Calculated properties

At the PBEsol level, ZrVC2 (space group P4/mmm) shows a formation energy of -0.51 eV per atom.
According to r2SCAN, rock-salt TiN (space group Fm-3m) has an electron-phonon coupling constant λ of 0.761 and an electrons' mean free path at 300 K of 3.700 nm.